HISS predicts that MgPb3Sn2Se6 in P3m1, #156 (under +1.8% shear between [11-20] and [1-100]) has a calculated bandgap of 0.34 eV.
DFT (r2SCAN) gives SiC in Cm a density of electronic states g(E) within roughly 0.2 eV on either side of the Fermi level of 0.142 states/eV per atom.